With SevenNet-l3i5+D3(BJ) (machine-learned potential), we obtain for Sc2GaAlS6 (space group Cm) a bulk modulus of 67 GPa.

Calculations on zincblende GaAs with MACE-MPA-0 (machine-learned potential) yield a bulk modulus of 65 GPa. In experiments on GaAs (F-43m), the bulk modulus is 75 GPa (cubic).

With GGA-PBE, we obtain for cubic CaSiO3 perovskite (space group Pm-3m) a bulk modulus of 215 GPa. When CaSiO3 (Pm-3m) is measured, the bulk modulus is 236 GPa (cubic perovskite, 300 K, isothermal, third-order Birch-Murnaghan fit, P-V equation of state).

Calculations on ScNbNi2 (space group Pm) with MACE-MPA-0 (machine-learned potential) yield a bulk modulus of 133 GPa.

Calculations on PdMoS4 (space group Imma) with PET-MAD-S 1.6 (machine-learned potential) yield a bulk modulus of 46 GPa.

Calculations on ZrSiC2 (space group P3m1) with PET-MAD-S 1.6 (machine-learned potential) yield a bulk modulus of 165 GPa.

Calculations on HfMo2N3 (space group P-3m1) with MACE-MPA-0 (machine-learned potential) yield a bulk modulus of 306 GPa.

Calculations on face-centered cubic Cu with GGA-PBEsol yield a bulk modulus of 166 GPa. As measured, Cu (Fm-3m) has a bulk modulus of 137.8 GPa.

Calculations on α-Sn with r²SCAN yield a bulk modulus of 43 GPa. In experiments on it, the bulk modulus is 42.6 GPa (α (diamond cubic)).

Calculations on Ca3In3CdPb (space group R-3m) with MACE-MPA-0 (machine-learned potential) yield a bulk modulus of 29 GPa.

With GGA-PBE, we obtain for zincblende GaN a bulk modulus of 172 GPa. In the lab, GaN (4-coordinated) shows a bulk modulus of 189 GPa.

With MACE-MPA-0+D3(BJ) (machine-learned potential), we obtain for SnGe3O7 (space group C2) a bulk modulus of 112 GPa.

Calculations on RuCo2PtSi8 (space group Pmmm) with MACE-MPA-0 (machine-learned potential) yield a bulk modulus of 160 GPa.

Calculations on NaCrTe2 (space group R-3m) with SevenNet-0 (machine-learned potential) yield a bulk modulus of 34 GPa.

Calculations on Nb3GeO8 (space group P4/mmm) with r²SCAN yield a bulk modulus of 180 GPa.

With SevenNet-l3i5 (machine-learned potential), we obtain for CoPtSi2 (space group Pmn21) a bulk modulus of 166 GPa.

With r²SCAN, we obtain for L12 FeNi3 a bulk modulus of 213 GPa.

With PET-MAD-S 1.6 (machine-learned potential), we obtain for In5N2Sb2As (space group C2) a bulk modulus of 69 GPa.

Calculations on L12 ScGa3 (space group Pm-3m) with r²SCAN yield a bulk modulus of 82 GPa.

With PET-OMat-S (machine-learned potential), we obtain for Cr3Ru3P2 (space group Pm) a bulk modulus of 219 GPa.

With PET-MAD-S 1.6 (machine-learned potential), we obtain for MgGeSSe (space group R3m) a bulk modulus of 62 GPa.

Calculations on Ba3LaTaAl3O12 (space group Amm2) with MACE-MPA-0 (machine-learned potential) yield a bulk modulus of 147 GPa.

With GGA-PBEsol, we obtain for Al4PAs3 (space group Pm) a bulk modulus of 76 GPa.

With AM05+U, we obtain for Cu2ScGaO4 (space group P-3m1) a bulk modulus of 147 GPa.

Calculations on Ni2ZnPb (space group Fm-3m) (on the lattice of Ni2ZnGe) with GGA-PBEsol yield a bulk modulus of 323 GPa.

Calculations on MnCo7 (space group Cmm2) with PET-OMat-S (machine-learned potential) yield a bulk modulus of 100 GPa.

Calculations on SnSi7 (space group P-43m) with GGA-PBE yield a bulk modulus of 79 GPa.

With PBE+D3(BJ), we obtain for trigonal Se (space group P3221) a bulk modulus of 28 GPa. In the lab, it shows a bulk modulus of 8.3 GPa (298 K).

With SevenNet-0 (machine-learned potential), we obtain for BaSrRu2O6 (space group Imm2) a bulk modulus of 143 GPa.

Calculations on SnSiO4 (space group P21) with rigid-ion Morse (force field) (remark: doubtful: it relaxed to a cell whose proportions differ from the given one's by over 8%) yield a bulk modulus of 23 GPa.

Calculations on ZrCd3 (space group Pm-3m) with PET-MAD-S 1.6 (machine-learned potential) yield a bulk modulus of 72 GPa.

With GGA-PBEsol, we obtain for S (space group P3221) a bulk modulus of 12 GPa. When S (orthorhombic, Fddd) is measured, the bulk modulus is 7.7 GPa.